Relaxed structures from a DFT study of interstitial Ni in GaAlAs2 (P-4m2)

They can include metastable forms and reference structures, such as a clean host or a free molecule. Learned potentials proposed many of the starting structures, and made any amorphous part.

A periodic cell (Al12As24Ga12Ni), relaxed in r2SCAN:
49
Lattice="-4.0142 -8.0284 -5.6691 4.0142 -8.0284 5.6691 -8.0284 4.0142 5.6691" pbc="T T T"
Al -6.013 -6.007 -2.85
Al -2.007 -10.015 -2.834
As -1.993 -12.012 -1.428
As -6.01 -8.019 -1.447
As -2 -8.002 -1.447
As -6.008 -4.001 -1.447
As -1.994 -3.982 -1.441
Ga -3.996 -12.029 -0.012
Ga -4.002 -8.015 -0.019
Ga -8.012 -3.98 -0.019
Ga -4.003 -4.002 -0.021
Ga -0.007 -4.049 -0.011
As 0.013 -14.023 1.418
As -4.001 -10.022 1.404
As 0.018 -10.018 1.412
As -8 -5.969 1.418
As -4.015 -6.011 1.403
As -0.006 -6.035 1.412
As -8.018 -1.985 1.406
As -4.001 -2.001 1.403
As -0.019 -1.938 1.409
Al -6.005 -10.048 2.819
Al -1.992 -10.024 2.817
Al -6.002 -6.061 2.842
Al -2.009 -6.028 2.82
Al -6.011 -2.073 2.808
Al -10.018 -1.978 2.824
Al -2.014 -2.024 2.841
As -6.016 -0.028 4.13
As -6.012 -12.051 4.238
As -6.019 -8.054 4.246
As -2 -8.026 4.236
As 2.006 -7.978 4.211
As -6.017 -4.047 4.238
As -1.993 -4.026 4.234
Ga -8.038 -11.991 5.643
Ga -3.988 -0.026 5.646
Ga -8.025 -8.011 5.672
Ga -4.001 -8.012 5.658
Ga 0.012 -8.014 5.653
Ga -8.031 -4.011 5.652
Ga -4.002 -4.017 5.652
Ni -6.011 1.207 6.143
As -4.003 -6.01 7.076
As 0.014 -6.006 7.071
As -3.993 -2.017 7.072
Al -6.003 -5.984 8.494
Al -1.993 -6.012 8.477
Al -6.012 -1.951 8.466

A periodic cell (Al24As48Ga24Ni, charge +1, atomic moments summing to 0.8 μB), relaxed in r2SCAN with forces of up to 0.11 eV/Å left:
97
Lattice="8.0284 0 -11.3381 4.0142 12.0426 -5.6691 8.0284 4.0142 11.3381" pbc="T T T"
As 10.051 12.038 -12.76
As 14.045 12.047 -12.761
As 10.052 8.021 -12.748
Ga 12.061 8.027 -11.325
Ga 12.053 12.039 -11.325
As 8.045 2.022 -9.932
As 8.03 6.033 -9.907
As 12.056 6.034 -9.892
As 8.036 10.037 -9.91
As 12.05 10.037 -9.909
As 16.058 14.055 -9.923
Al 10.043 2.011 -8.5
Al 10.041 6.016 -8.494
Al 10.048 10.033 -8.498
Al 14.057 10.031 -8.498
Al 14.069 14.047 -8.492
As 6.046 3.996 -7.089
As 10.029 4.013 -7.083
As 6.023 8.021 -7.08
As 10.029 8.027 -7.086
As 14.054 8.03 -7.08
As 6.041 12.019 -7.081
As 10.045 12.032 -7.072
As 14.048 12.04 -7.085
Ga 12.04 4.015 -5.67
Ga 8.034 8.033 -5.654
Ga 12.042 8.028 -5.669
Ga 8.045 12.042 -5.655
Ga 12.053 12.04 -5.66
Ga 16.041 12.053 -5.668
Ga 8.04 4.016 -5.646
As 12.043 6.023 -4.252
As 4.082 6.08 -4.258
As 16.049 10.045 -4.251
As 4.071 1.955 -4.227
As 8.052 2.009 -4.237
As 8.054 6.027 -4.237
As 8.038 10.039 -4.237
As 12.047 10.038 -4.247
As 4.019 10.052 -4.237
As 12.05 14.048 -4.244
As 16.056 14.056 -4.245
Ni 3.307 4.002 -3.367
Al 6.077 1.995 -2.794
Al 6.072 6.032 -2.807
Al 10.054 6.019 -2.823
Al 14.038 6.006 -2.84
Al 6.034 10.034 -2.829
Al 10.047 10.035 -2.829
Al 14.044 10.047 -2.837
Al 18.04 10.067 -2.848
Al 10.054 14.041 -2.82
Al 14.051 14.042 -2.837
Al 18.059 14.041 -2.837
As 2.033 3.992 -1.358
As 6.034 4.016 -1.404
As 10.047 4.013 -1.412
As 14.056 4.009 -1.42
As 6.032 8.036 -1.406
As 10.034 8.03 -1.418
As 14.027 8.028 -1.448
As 10.042 12.038 -1.411
As 14.053 12.044 -1.415
Ga 16.033 16.005 -0.06
Ga 8.052 4.013 0.014
Ga 12.052 4.017 -0.002
Ga 8.038 8.036 0.009
Ga 12.034 8.032 -0.003
Ga 15.973 8.054 0.004
Ga 8.029 12.046 -0.004
Ga 12.044 12.036 0.002
Ga 16.055 12.045 -0.003
Ga 4.053 4.013 0.058
As 4.033 1.996 1.446
As 8.035 6.029 1.424
As 12.051 6.028 1.415
As 8.027 10.046 1.421
As 12.047 10.034 1.425
As 12.042 14.045 1.422
Al 6.037 6.023 2.849
Al 10.042 6.017 2.818
Al 14.052 6.012 2.82
Al 10.032 10.037 2.816
Al 14.041 10.03 2.841
Al 14.045 14.041 2.826
Al 10.031 14.055 2.822
As 10.012 4.016 4.235
As 10.02 8.029 4.225
As 10.005 12.042 4.23
As 6.017 4.011 4.25
Ga 12.038 8.062 5.583
Ga 12.002 12.124 5.604
Ga 8.013 4.003 5.667
Ga 8.029 8.033 5.672
As 8.005 6.016 7.078
Al 9.968 5.983 8.515
Ga 8.03 4.023 11.328

A periodic cell (Al12As24Ga12Ni, charge +1, atomic moments summing to 0.8 μB), relaxed in r2SCAN with forces of up to 0.21 eV/Å left:
49
Lattice="-4.0142 -8.0284 -5.6691 4.0142 -8.0284 5.6691 -8.0284 4.0142 5.6691" pbc="T T T"
Al -6.036 -6.018 -2.813
Al -2.007 -6.04 -2.798
Al -2.018 -10.038 -2.727
As -2.005 -12.072 -1.379
As -6.014 -8.018 -1.401
As -2.007 -8.027 -1.365
As -6.01 -4.022 -1.398
As -2.015 -4.03 -1.405
Ga -0.017 -15.993 0.013
Ga -4.025 -12.044 0.024
Ga -0.006 -12.038 0.04
Ga -4.021 -8.036 0.039
Ga 0.004 -8.049 0.047
Ga -0.018 -4.095 0.012
Ga -4.008 -4.028 0.031
Ga -8.013 -3.937 -0.002
Ni -10.085 -5.346 0.455
As -8.029 -6.078 1.442
As -4.019 -6.03 1.45
As -4.018 -2.01 1.428
As -0.001 -14.042 1.464
As -4.017 -10.045 1.451
As 0 -10.05 1.464
As 0.002 -6.059 1.466
As -0.013 -2.108 1.468
As -8.036 -1.985 1.451
Al -6.036 -9.946 2.826
Al -6.017 -1.997 2.846
Al 2.02 -10.056 2.854
Al -2.013 -10.036 2.865
Al -5.999 -5.982 2.883
Al -2.011 -6.025 2.86
Al 2.012 -6.032 2.863
Al -2.049 -1.981 2.872
As -5.999 -12.021 4.168
As 2.013 -8.052 4.264
As -6.036 -8 4.28
As -2.007 -8.031 4.262
As -6.033 -3.988 4.277
As -1.997 -4.01 4.251
As -6.03 0.011 4.263
Ga -4.007 -8.018 5.678
Ga 0 -8.037 5.68
Ga -4.005 -4.025 5.672
Ga -4.012 -0.052 5.666
As -4.019 -6.025 7.093
As 0.009 -6.034 7.092
As -4.024 -2.033 7.106
Al -2.005 -6.037 8.476

A periodic cell (Al12As24Ga12Ni), relaxed in r2SCAN:
49
Lattice="-4.0142 -8.0284 -5.6691 4.0142 -8.0284 5.6691 -8.0284 4.0142 5.6691" pbc="T T T"
Al -2.03 -10.032 -2.829
Al -6.002 -6.007 -2.796
Al -2.002 -6.014 -2.818
As -1.965 -12.027 -1.417
As -6.013 -8.017 -1.402
As -2.02 -8.028 -1.418
As -6 -4.004 -1.39
As -2.011 -4.001 -1.418
Ga -8.026 -8.008 0.012
Ga -4.012 -8.019 0.023
Ga -0.014 -8.021 -0.004
Ga -12.007 -4.014 0.03
Ga -8.017 -4.014 0.017
Ga -3.995 -4.01 0.029
Ga -0.008 -4.01 0.004
As 0.007 -14.04 1.437
As -4.011 -10.032 1.433
As -0.016 -10.017 1.434
As -8.033 -6.015 1.447
As -4.004 -6.017 1.445
As -0.007 -6.017 1.407
As -8.028 -2.004 1.432
As -4.007 -1.995 1.436
As -0.009 -2.015 1.438
Al -6.02 -10.034 2.848
Al 1.974 -10.026 2.838
Al -6.017 -6.013 2.85
Al -6.023 -1.99 2.845
Al -2.014 -10.042 2.854
Al -1.985 -6.014 2.859
Al -2.009 -1.985 2.855
As -2.038 -8.033 4.25
As 2.071 -8.031 4.247
As -6.035 -4.002 4.249
As -2.043 -3.996 4.248
As -6.007 -12.037 4.26
As -6.016 -8.024 4.252
As -6.027 0.011 4.258
Ni 1.086 -6.028 5.093
Ga -8.003 -8.016 5.69
Ga -4.027 -8.029 5.683
Ga -0.051 -8.05 5.684
Ga -4.038 -3.999 5.682
Ga -0.064 -3.987 5.691
As -4.044 -6.012 7.096
As -4.005 -1.993 7.09
As -0.018 -6.014 7.201
Al -2.061 -6.013 8.525
Al -6.018 -1.998 8.471

A periodic cell (Al12As24Ga12Ni, charge +2, net moment 2 μB), relaxed in HSE06 with forces of up to 0.16 eV/Å left:
49
Lattice="-4.0142 -8.0284 -5.6691 4.0142 -8.0284 5.6691 -8.0284 4.0142 5.6691" pbc="T T T"
Ga -4.004 -8.028 -5.645
Al -2.015 -10.036 -2.831
Al -6.025 -6.027 -2.804
Al -2.008 -6.01 -2.829
As -2.054 -12.031 -1.407
As -6.036 -8.027 -1.385
As -2.045 -8.025 -1.424
As -6.025 -4.033 -1.372
As -2.045 -4.022 -1.402
Ga -4.028 -12.055 0.044
Ga -0.05 -12.113 -0.042
Ga -8.041 -8.026 0.026
Ga -4.032 -8.022 0.02
Ga -8.047 -4.015 0.019
Ga -4.026 -3.998 0.038
Ga -0.036 -3.938 -0.042
As 0.034 -10.076 1.443
As -4.044 -10.027 1.443
As -8.049 -6.02 1.437
As -4.041 -6.019 1.443
As 0.023 -5.979 1.447
As -8.033 -2.012 1.438
As -0.009 -14.05 1.46
As -4.021 -2.013 1.467
As -0.021 -2.004 1.463
Ni -0.749 -8.03 2.325
Al -6.052 -6.01 2.834
Al -6.035 -1.99 2.848
Al -6.041 -10.051 2.856
Al -2.083 -10.091 2.872
Al -2.085 -5.963 2.878
Al 2.035 -6.026 2.879
Al -2.021 -1.998 2.868
As -6.062 -8.019 4.24
As -5.999 -4.009 4.25
As -6.029 -12.047 4.272
As 2.01 -8.03 4.291
As -2.018 -3.991 4.306
As -6.032 -0.008 4.278
As -2.02 -8.027 4.353
Ga -8.032 -4.011 5.558
Ga -4.126 -8.027 5.715
Ga 0.029 -8.027 5.741
Ga -4.029 -4.012 5.712
As -4.005 -6.022 7.121
As -0.001 -6.017 7.14
As -4.02 -2.002 7.116
Al -5.988 -6.02 8.548
Al -2.006 -6.028 8.538

A periodic cell (Al12As24Ga12Ni, charge +1, net moment 1 μB), relaxed in HSE06 with forces of up to 0.13 eV/Å left:
49
Lattice="-4.0142 -8.0284 -5.6691 4.0142 -8.0284 5.6691 -8.0284 4.0142 5.6691" pbc="T T T"
Al -5.995 -6.006 -2.795
Al -2.005 -6.008 -2.819
As -1.985 -11.986 -1.419
As -6.029 -8.016 -1.408
As -2.026 -8.027 -1.423
As -6.023 -3.998 -1.409
As -2.017 -3.987 -1.424
Ga -4.087 -11.916 -0.006
Ga -8.04 -8.003 0.001
Ga -4.023 -8.002 0.007
Ga -0.016 -8.01 -0.017
Ga -12.006 -4.006 0.025
Ga -8.026 -4.002 0.013
Ga -4.015 -4.009 0.003
As 0.005 -14.036 1.435
As -0.032 -10.005 1.412
As -8.032 -6.01 1.425
As -4.019 -6.005 1.428
As -0.017 -6.006 1.406
As -8.041 -1.995 1.426
As -0.027 -2.006 1.413
As -4.031 -9.988 1.458
As -4.025 -2.026 1.453
Al -2.016 -10.035 2.847
Al 1.971 -10.048 2.787
Al -10.061 -5.977 2.784
Al -6.025 -6.004 2.836
Al -2.012 -6.003 2.833
Al -6.046 -1.994 2.841
Al -2.014 -1.974 2.844
Al -6.044 -10.018 2.856
As -6.011 -12.029 4.248
As 2.041 -8.053 4.249
As -6.026 -8.007 4.246
As -2.041 -8.017 4.231
As -6.04 -4.001 4.239
As -2.044 -3.989 4.231
As -6.028 0.012 4.241
Ni 1.166 -6.009 5.167
Ga -0.065 -8.125 5.658
Ga -8.001 -8.009 5.693
Ga -4.032 -8.028 5.674
Ga -4.044 -3.992 5.662
Ga -8.036 0.014 5.654
As -4.044 -6.004 7.069
As -4.007 -1.99 7.08
As -0.02 -6.007 7.168
Al -6.024 -1.989 8.437
Al -2.09 -6.007 8.527

A periodic cell (Al12As24Ga12Ni), relaxed in HSE06:
49
Lattice="-4.0142 -8.0284 -5.6691 4.0142 -8.0284 5.6691 -8.0284 4.0142 5.6691" pbc="T T T"
Ga -4.012 -8.013 -5.657
Al -2.007 -10.034 -2.818
Al -6.042 -6.014 -2.831
Al -2.004 -6.015 -2.82
As -1.996 -12.037 -1.406
As -5.987 -8.009 -1.421
As -2.003 -8.024 -1.414
As -6.033 -4.012 -1.419
As -2.023 -4.004 -1.422
Ga -3.987 -12.035 0.027
Ga 0.011 -12.04 0.018
Ga -3.996 -8.016 0.017
Ga -0.009 -8.027 0.014
Ga -8.025 -4.004 0.024
Ga -4.028 -4.005 -0.002
Ga -0.022 -4.002 0.007
As -0.003 -14.045 1.443
As -4.01 -10.023 1.438
As 0 -10.031 1.432
As -8.025 -6.012 1.44
As -4.029 -6.005 1.432
As -0.027 -6.011 1.426
As -8.018 -2.003 1.447
As -4.018 -2.001 1.413
As 0.013 -1.998 1.419
Al -2.004 -10.028 2.85
Al 2.005 -10.019 2.845
Al -2.038 -6.014 2.836
Al -1.997 -1.998 2.804
Al -6.008 -10.022 2.869
Al -6.025 -6.027 2.854
Al 1.954 -6.013 2.857
Al -5.999 -2.001 2.86
As -1.95 -4.02 4.242
As -6.049 0.017 4.249
As -6.013 -12.031 4.267
As -6.003 -8.02 4.276
As -2.011 -8.017 4.251
As 2 -8.018 4.259
As -6.043 -4.019 4.253
Ni -2.93 -2.013 5.089
Ga -3.999 -8.027 5.696
Ga -0.008 -8.022 5.675
Ga -4.057 -4.04 5.691
Ga -4.073 0.032 5.699
As -4.006 -6.017 7.11
As -0.007 -6.023 7.104
As -4.038 -2 7.196
Al -2.006 -6 8.524

A periodic cell (Al12As24Ga12Ni, charge -1, net moment 1 μB), relaxed in HSE06:
49
Lattice="-4.0142 -8.0284 -5.6691 4.0142 -8.0284 5.6691 -8.0284 4.0142 5.6691" pbc="T T T"
Al -2.083 -10.092 -2.853
Al -6.101 -6.014 -2.86
Al -2.092 -5.967 -2.847
As -6.067 -8.032 -1.46
As -5.994 -4.001 -1.461
As -2.048 -12.083 -1.448
As -2.024 -8.03 -1.423
As -2.034 -3.977 -1.44
Ga -8.021 -4.001 -0.134
Ga -0.061 -12.014 -0.027
Ga -4.057 -8.025 -0.033
Ga -0.027 -8.027 0.013
Ga -0.051 -4.052 -0.021
Ga -4.013 -4.003 0.001
Ga -11.279 -4.018 0.544
As -0.083 -13.947 1.443
As -4.043 -10.035 1.381
As -0.003 -10.038 1.407
As -8.042 -6.072 1.402
As -4.035 -6.022 1.405
As -0.003 -6.022 1.421
As -0.081 -2.122 1.446
As -4.061 -1.98 1.385
As -8.059 -1.945 1.411
Ni -9.221 -4.018 1.909
Al -6.071 -10.019 2.757
Al -2.025 -10.018 2.793
Al -6.049 -6.023 2.813
Al -2.022 -6.035 2.814
Al -6.055 -2.005 2.807
Al -2.08 -2.028 2.82
Al 1.964 -9.934 2.892
Al 1.973 -6.132 2.895
As -6 -12.038 4.103
As -6.083 -8.038 4.206
As -2.025 -8.036 4.231
As -6.061 -4.014 4.223
As -2.058 -4.03 4.235
As -6.082 0.009 4.205
As 2.213 -8.036 4.377
Ga -4.069 -8.018 5.605
Ga 0.084 -8.038 5.551
Ga -4.082 -0.015 5.616
Ga -4.058 -4.027 5.668
Ga -0.033 -4.033 5.65
As -0.052 -6.062 7.036
As -4.1 -6.044 7.067
As -4.09 -2.001 7.062
Al -2.062 -6.037 8.425

A periodic cell (Al12As24Ga12Ni, charge -2), relaxed in HSE06:
49
Lattice="-4.0142 -8.0284 -5.6691 4.0142 -8.0284 5.6691 -8.0284 4.0142 5.6691" pbc="T T T"
Al -2.107 -10.031 -2.917
Al -6.102 -5.997 -2.861
Al -2.13 -6.034 -2.911
As -2.054 -12.036 -1.482
As -6.054 -8.03 -1.463
As -2.046 -4.032 -1.474
As -2.018 -8.035 -1.39
As -6.019 -4 -1.439
Ga -8.062 -3.989 -0.112
Ga -0.087 -12.008 -0.039
Ga -4.039 -8.022 -0.02
Ga -0.038 -8.028 0.034
Ga -0.074 -4.066 -0.039
Ga -4.013 -4.005 -0.011
Ga -11.12 -4.025 0.671
As -0.137 -13.945 1.398
As -4.049 -10.036 1.382
As -0.014 -10.044 1.408
As -7.997 -6.074 1.42
As -4.031 -6.016 1.41
As -0.004 -6.017 1.42
As -0.121 -2.146 1.409
As -4.051 -1.987 1.387
As -8.026 -1.926 1.442
Ni -9.164 -4.017 1.942
Al -6.072 -10.032 2.756
Al -2.033 -10.031 2.797
Al -6.029 -6.037 2.833
Al -2.019 -6.024 2.812
Al -6.034 -1.98 2.819
Al -2.067 -2.039 2.818
Al 1.95 -9.965 2.889
Al 1.969 -6.107 2.891
As -6.023 -12.037 4.087
As -6.074 -8.056 4.222
As -2.028 -8.033 4.219
As -6.071 -4.009 4.222
As -2.066 -4.03 4.248
As -6.07 0.03 4.219
As 2.175 -8.04 4.335
Ga 0.077 -8.041 5.55
Ga -4.061 -8.032 5.621
Ga -0.023 -4.031 5.643
Ga -4.064 0.005 5.625
Ga -4.072 -4.027 5.672
As -0.058 -6.061 7.033
As -4.106 -6.045 7.065
As -4.088 -1.996 7.057
Al -2.065 -6.023 8.417

A periodic cell (Al12As24Ga12Ni, charge +4), relaxed in HSE06 with forces of up to 0.10 eV/Å left:
49
Lattice="-4.0142 -8.0284 -5.6691 4.0142 -8.0284 5.6691 -8.0284 4.0142 5.6691" pbc="T T T"
Ni -3.509 -8.035 -3.233
Al -6.086 -5.989 -2.813
As -2.016 -12.074 -1.42
As -5.99 -8.031 -1.433
As -2.051 -8.034 -1.367
As -6.008 -3.996 -1.405
As -2.024 -3.979 -1.398
Ga -8.009 -4.003 -0.009
Ga -4.029 -4.028 0.007
Ga -4.045 -8.04 0.052
As -4.011 -10.058 1.442
As -0.006 -10.043 1.45
As -0.005 -6.051 1.421
As -7.979 -6.02 1.4
As -4.002 -6.021 1.431
As -0.041 -2.051 1.43
As -7.998 -2.006 1.415
As -4.021 -2 1.408
As -0.05 -14.001 1.459
Al -6.02 -10.04 2.816
Al -2.017 -10.024 2.839
Al -9.95 -6.068 2.791
Al -5.995 -6.043 2.82
Al -2.009 -6.034 2.824
Al -9.952 -1.978 2.827
Al -6.009 -2.002 2.812
Al -2.067 -2.032 2.836
As -5.973 -8.047 4.243
As -5.977 -4.019 4.202
As -1.988 -4.033 4.24
As -5.972 0.02 4.222
As -5.988 -12.041 4.252
As -1.993 -8.025 4.253
As 1.996 -8.016 4.261
Ga -7.985 -7.918 5.566
Ga -3.991 -4.021 5.649
Ga -7.976 -0.136 5.558
Ga -3.985 -8.015 5.663
Ga -0.003 -8.017 5.663
Ga -7.895 -4.045 5.653
Ga -0.007 -4.002 5.659
Ga -4.009 -0.017 5.655
As -4.006 -6.017 7.081
As -0.01 -6.015 7.084
As -3.991 -2.02 7.071
Al -5.995 -6 8.474
Al -2.014 -6 8.476
Al -5.994 -2.016 8.452
Ga -3.988 -4.015 11.236

A periodic cell (Al12As24Ga12Ni, charge +4), relaxed in HSE06 with forces of up to 0.16 eV/Å left:
49
Lattice="-4.0142 -8.0284 -5.6691 4.0142 -8.0284 5.6691 -8.0284 4.0142 5.6691" pbc="T T T"
Ni -3.53 -8.035 -3.205
Al -6.063 -6.001 -2.821
As -2.009 -12.065 -1.408
As -5.998 -8.04 -1.423
As -6.019 -3.997 -1.399
As -2.02 -3.993 -1.407
As -1.985 -8.041 -1.34
Ga -4.016 -12.031 -0.002
Ga -4.024 -8.042 0.035
Ga -8.024 -4.015 -0.001
Ga -4.026 -4.031 -0.002
As -0.043 -13.98 1.422
As -4.003 -10.054 1.44
As 0.005 -10.038 1.448
As -8.003 -6.03 1.407
As -4.001 -6.022 1.422
As 0.009 -6.036 1.426
As -0.03 -2.073 1.391
As -8.014 -1.997 1.415
As -4.013 -2.002 1.408
Al -6.015 -10.028 2.816
Al -2.011 -10.024 2.84
Al -9.984 -6.078 2.808
Al -6.004 -6.037 2.809
Al -2.007 -6.026 2.822
Al -9.987 -1.976 2.824
Al -6.013 -2.015 2.802
Al -2.039 -2.04 2.826
As -5.994 -12.036 4.248
As -5.976 -8.034 4.241
As 1.985 -8.016 4.246
As -5.972 -4.023 4.208
As -5.973 0.006 4.22
As -1.993 -8.021 4.254
As -1.984 -4.034 4.25
Ga -7.988 -7.928 5.571
Ga -3.993 -4.014 5.645
Ga -7.989 -0.12 5.552
Ga -3.992 -8.011 5.66
Ga -0.011 -8.017 5.664
Ga -7.898 -4.029 5.67
Ga -4.005 -0.02 5.661
As -4.001 -6.013 7.085
As -0.003 -6.016 7.093
As -3.99 -2.024 7.08
Al -5.998 -6.011 8.479
Al -2.012 -6.009 8.478
Al -5.996 -1.998 8.467
Ga -4.009 -4.013 11.214

A periodic cell (Al12As24Ga12Ni, charge +3, net moment 3 μB), relaxed in HSE06 with forces of up to 0.18 eV/Å left:
49
Lattice="-4.0142 -8.0284 -5.6691 4.0142 -8.0284 5.6691 -8.0284 4.0142 5.6691" pbc="T T T"
Ni -4.048 -8.037 -2.907
Al -6.06 -5.953 -2.865
As -1.992 -8.011 -1.455
As -2.006 -12.051 -1.445
As -6.011 -8.004 -1.44
As -5.993 -3.978 -1.441
As -2.007 -3.971 -1.443
Ga -4.005 -12.02 -0.029
Ga -7.996 -3.985 -0.037
Ga -4.001 -3.997 -0.025
Ga -3.968 -8.012 0.054
As 0.024 -13.999 1.393
As -3.997 -10.036 1.413
As 0.008 -10.016 1.427
As -7.973 -5.986 1.392
As -3.991 -5.987 1.409
As 0.01 -6.016 1.418
As -7.989 -1.985 1.388
As -4.003 -1.982 1.382
As 0.037 -2.024 1.376
Al -6.003 -10.014 2.806
Al -2.001 -10.002 2.818
Al -9.957 -6.05 2.801
Al -5.986 -6.019 2.815
Al -1.997 -6.012 2.815
Al -5.995 -1.993 2.795
Al -2.041 -2.032 2.805
Al -9.959 -1.945 2.801
As -5.976 -12.02 4.218
As -5.983 -8.024 4.231
As -1.987 -8.006 4.23
As 2.012 -8.007 4.22
As -5.987 -3.999 4.2
As -1.983 -4.008 4.224
As -5.989 0.033 4.196
Ga -3.981 -8.003 5.642
Ga 0.012 -8.006 5.631
Ga -8.007 -7.904 5.569
Ga -3.989 -4.009 5.629
Ga -8.005 -0.096 5.566
Ga -7.905 -4.005 5.684
Ga -4.081 0.012 5.709
As -3.991 -6.002 7.061
As 0.006 -6 7.051
As -3.979 -2.012 7.061
Al -5.981 -5.989 8.462
Al -1.992 -5.984 8.456
Al -5.983 -1.999 8.458
Ga -3.986 -3.986 11.225

A periodic cell (Al12As24Ga12Ni, charge +4, net moment 2 μB), relaxed in HSE06 with forces of up to 0.24 eV/Å left:
49
Lattice="-4.0142 -8.0284 -5.6691 4.0142 -8.0284 5.6691 -8.0284 4.0142 5.6691" pbc="T T T"
Ni -4.01 -8.093 -2.898
Al -6.057 -5.984 -2.869
As -2.008 -12.094 -1.443
As -1.99 -8.054 -1.439
As -5.994 -8.043 -1.439
As -5.992 -4.013 -1.422
As -2.009 -4.004 -1.436
Ga -7.998 -4.022 -0.039
Ga -3.998 -4.039 -0.023
Ga -3.973 -8.051 0.054
As 0.016 -14.045 1.398
As -3.995 -10.078 1.418
As 0.005 -10.057 1.436
As 0.009 -6.062 1.421
As -7.976 -6.027 1.394
As -3.994 -6.029 1.425
As 0.027 -2.061 1.37
As -7.993 -2.025 1.402
As -4.007 -2.014 1.388
Al -6.001 -10.054 2.798
Al -2.002 -10.044 2.814
Al -9.966 -6.091 2.79
Al -5.993 -6.061 2.813
Al -1.994 -6.057 2.81
Al -2.038 -2.076 2.796
Al -9.97 -1.986 2.8
Al -5.997 -2.034 2.795
As -5.977 -12.058 4.224
As -5.983 -8.068 4.24
As -1.994 -8.049 4.24
As 2.008 -8.044 4.22
As -1.977 -4.053 4.232
As -5.987 -4.041 4.207
As -5.984 -0.003 4.2
Ga -3.983 -8.043 5.642
Ga 0.009 -8.043 5.621
Ga -8.008 -7.936 5.559
Ga -3.986 -4.046 5.618
Ga 0.015 -4.036 5.635
Ga -8.002 -0.154 5.552
Ga -7.906 -4.052 5.673
Ga -4.071 -0.031 5.696
As -3.992 -6.035 7.063
As 0.006 -6.044 7.061
As -3.977 -2.053 7.065
Al -1.995 -6.022 8.449
Al -5.986 -2.039 8.444
Al -5.983 -6.028 8.451
Ga -3.992 -4.023 11.206

A periodic cell (Al12As24Ga12Ni, charge +2, net moment 2 μB), relaxed in DD-RSH-CAM with forces of up to 0.13 eV/Å left:
49
Lattice="-4.0142 -8.0284 -5.6691 4.0142 -8.0284 5.6691 -8.0284 4.0142 5.6691" pbc="T T T"
Al -2.021 -10.033 -2.825
Al -6.053 -6.028 -2.807
Al -2.02 -6.025 -2.826
As -2.06 -12.016 -1.398
As -6.054 -8.026 -1.417
As -2.07 -8.028 -1.432
As -6.044 -4.032 -1.405
As -2.049 -4.041 -1.404
Ga -8.043 -8.016 0.021
Ga -4.06 -8.024 0.009
Ga -8.05 -4.026 0.009
Ga -4.051 -4.014 0.024
Ga -11.959 -4.018 0.075
As -0.031 -10.058 1.42
As -4.063 -10.025 1.427
As -8.062 -6.018 1.436
As -4.066 -6.025 1.426
As -0.043 -5.991 1.423
As -8.049 -2.029 1.438
As -0.028 -14.049 1.46
As -4.043 -2.032 1.459
As -0.032 -2.011 1.466
Al -2.096 -10.099 2.845
Al -6.053 -10.038 2.848
Al -6.064 -6.005 2.832
Al -2.103 -5.951 2.848
Al -6.054 -2.001 2.847
Ni -0.032 -8.025 2.861
Al -2.045 -1.994 2.863
As -6.031 -12.044 4.239
As -6.047 -8.015 4.226
As -6.031 -4.01 4.234
As -2.081 -8.024 4.274
As 2.022 -8.03 4.28
As -2.045 -3.99 4.268
As -6.026 -0.01 4.254
Ga -8.052 -8.118 5.615
Ga -8.063 -4.01 5.574
Ga -8.043 0.093 5.612
Ga -4.051 -4.002 5.681
Ga -0.05 -4.011 5.697
Ga -4.139 -8.038 5.75
Ga -0.029 -8.029 5.791
As -4.013 -6.007 7.099
As -0.026 -5.997 7.128
As -4.026 -2.002 7.096
Al -5.989 -6.088 8.51
Al -2.027 -6.034 8.532
Al -5.994 -1.938 8.508

A periodic cell (Al12As24Ga12Ni, charge +1, net moment 1 μB), relaxed in DD-RSH-CAM with forces of up to 0.20 eV/Å left:
49
Lattice="-4.0142 -8.0284 -5.6691 4.0142 -8.0284 5.6691 -8.0284 4.0142 5.6691" pbc="T T T"
Al -6.013 -5.999 -2.793
Al -2.024 -6.008 -2.833
As -1.99 -11.967 -1.456
As -6.026 -8.01 -1.417
As -2.026 -8.011 -1.432
As -6.021 -3.993 -1.41
As -2.024 -4.005 -1.431
Ga -4.093 -11.898 0.028
Ga -8.037 -7.997 -0.004
Ga -4.021 -7.99 0.007
Ga -0.015 -8.016 -0.015
Ga -12.019 -4.01 0.01
Ga -8.028 -4.003 0.01
Ga -4.016 -4.016 0.011
Ga -0.011 -4.003 -0.013
As -0.022 -14.031 1.418
As -0.037 -10.012 1.417
As -8.032 -6.007 1.43
As -4.007 -6.006 1.447
As -0.01 -6.011 1.406
As -8.049 -1.999 1.429
As -0.026 -2.003 1.415
As -4.019 -9.965 1.469
As -4.024 -2.038 1.468
Al 1.967 -10.079 2.78
Al -10.061 -5.954 2.784
Al -6.026 -6.004 2.838
Al -1.993 -6.007 2.843
Al -6.052 -1.997 2.841
Al -6.035 -10.014 2.853
Al -2.009 -10.029 2.855
Al -2.008 -1.979 2.85
As -6.016 -12.023 4.241
As 2.038 -8.086 4.209
As -6.026 -8.009 4.239
As -2.034 -8.019 4.239
As -6.042 -4 4.234
As -2.037 -3.993 4.235
As -6.03 0.008 4.238
Ni 1.215 -6.009 5.184
Ga -0.069 -8.132 5.692
Ga -8.012 -7.999 5.675
Ga -4.032 -8.028 5.676
Ga -4.043 -3.997 5.659
As -4.046 -6.006 7.076
As -3.988 -1.988 7.071
As -0.045 -6.005 7.191
Al -5.997 -1.994 8.414
Al -2.104 -6.008 8.54
